monoclinic Hf$_3$Ta$_2$S$_2$Se$_8$ (Cm, monoclinic), neutral v$_{Hf}$ defect (site 3 of 3), cell size N$_{atoms}$ = 30
functional: rev-vdW-DF2
density of electronic states g(E) within roughly 0.4 eV on either side of the Fermi level: 0.257 states/eV per atom

M-type gadolinium tantalate (C2/c, monoclinic), N$_{O}$ defect (3-fold site), site fraction 1/16
functional: vdW-DF2
remark: doubtful: it includes the strain energy of another functional's geometry
substitutional energy: 5.48 eV

orthorhombic RuWO$_5$ (Pmma, orthorhombic), (100) facet, 3.8 Å slab
functional: HSE03
remark: doubtful
density of electronic states g(E) within roughly 0.2 eV on either side of the Fermi level: 0.367 states/eV per atom

Mg5AgZn2 (Fmmm), neutral Ag vacancy, 32-atom cell, from the pure elements
functional: GGA-PBEsol
formation energy: 1.12 eV